Simulation summary

- Fe4SiGe3 (space group Im-3m): MACE-MPA-0 (machine-learned potential) transverse speed of sound in a polycrystal 3.253 km/s, elastic Debye temperature 483.9 K
- CoHf₂Ni₆ (space group C2/m): r²SCAN lattice constant a 4.643 Å, lattice constant b 8.070 Å, lattice constant c 6.232 Å, density 11.34 g/cm³, mean distance to the nearest neighbour 2.442 Å, β of the conventional cell 105.5 °
- Ir₂Si₂U (space group P4/nmm), (100) slab, d_slab = 4.1 Å: rVV10 (remark: not the ground state; doubtful: it includes the strain energy of another functional's geometry) surface energy 1.88 J/m2
- In4AsSb3 (space group Pmm2): HSE06 (remark: doubtful) calculated gap between filled and empty levels 0.128 eV
- Cu2ZnSnS4 (space group I-42m), Au substituting for Cu, 1 in 10: BLYP calculated widest gap near the Fermi level 0.314 eV, calculated gap between filled and empty levels 0.314 eV
- Cl₃In, two-dimensional crystal: HSE06 ionization energy 9.19 eV
- Au4Ag2Cd3 (space group C2/m): r²SCAN mean distance from Cd to its 12 nearest neighbours 2.962 Å
- Ge₃N₄O₃Y₂ (space group P4̄2₁m), (100) slab, d_slab = 11.7 Å: HSE06 calculated smallest direct gap 3.340 eV
- ordered CdS₀.₆₂₅Se₀.₁₂₅Te₀.₂₅ (space group Pmm2): r²SCAN mean electron mass 0.12 m_e
- La₅Pt₂Sn (space group Fmmm), point defect Sn_Pt⁰ (site 2 of 2), 32-atom simulation cell: HSE06 density of states within about 0.4 eV of the Fermi level 0.774 states/eV per atom
- Cl₃MoS (space group P1̄): HSE06+D3(BJ) calculated widest gap near the Fermi level 2.418 eV, calculated gap between filled and empty levels 2.418 eV, largest spin moment on one atom 0.892 μB
- MgRa₂Sb₂ (space group Ibam), point defect V_Mg⁰, 30-atom simulation cell: PBEsol calculated widest gap near the Fermi level 0.741 eV, calculated gap between filled and empty levels 0.000 eV
- ZrFe4Al8 (space group C2/m), neutral Zr-on-Al antisite (14-fold site), 26-atom cell, from the pure elements: HSE06 (remark: doubtful: it includes the strain energy of another functional's geometry) defect formation energy 0.54 eV
- AtNaO₆Sr₂ (space group Fm3̄m): PET-MAD-S 1.6+D3(BJ) (machine-learned potential) shear modulus (Hill average) 66.88 GPa, Young's modulus (Hill average) 161.9 GPa, elastic constant C11 208.1 GPa, elastic constant C12 35.85 GPa, elastic constant C44 56.43 GPa, highest zone-centre vibration of the computed cell 732.4 cm⁻¹
- CsGaSe₂ (space group C2/c), point defect Bi_Se, substituted fraction x = 1/16: HSE06 lattice constant a 7.969 Å, lattice constant b 12.82 Å, lattice constant c 6.258 Å, mean distance from the doped site to its 2 nearest neighbours 2.731 Å, change in volume per atom 1.538 %
- AlBCu₂Se₄ (space group I4̄), (100) slab, d_slab = 13.4 Å: HISS+SOC calculated smallest direct gap 1.883 eV
- 312 MAX phase C₂SnZr₃, point defect V_Zr⁰ (3-fold site), supercell size: 36 atoms, reference: pure elements: PBEsol defect formation energy 5.34 eV
- NbS₆SnW (space group Cm): HSE06+D3(BJ) (remark: doubtful: it includes the strain energy of another functional's geometry) energy of formation -0.74 eV/atom
- AuCoS₂ (space group R3̄m), (101̄0) slab, d_slab = 3.8 Å: HSE06 largest spin moment on one atom 1.206 μB
- AlMg₃Pt₂Y₃ (space group P6̄2m), (101̄0) slab, d_slab = 19.3 Å: PBEsol work function 3.25 eV
- F₆NaRb₂Rh (space group Fm3̄m), (110) slab, d_slab = 9.0 Å: HSE06 calculated smallest direct gap 3.950 eV
- AlCuZr (space group P6̄2m), (101̄0) slab, d_slab = 22.7 Å: r²SCAN mean distance to the nearest neighbour 2.584 Å, distance between the film's outermost nuclei 21.43 Å, shortest distance between two atoms 2.504 Å
- ordered CrGaSe₁.₅S₁.₅ (space group Cm): rev-vdW-DF2 (remark: doubtful) hole mass (harmonic mean over directions) 0.835 m_e
- FePt3Ga (space group C2/c), (100) surface, 8.7 Å film: r²SCAN density of states within about 0.2 eV of the Fermi level 0.535 states/eV per atom, spin polarisation near the Fermi level -19.53 %, largest spin moment on one atom 3.538 μB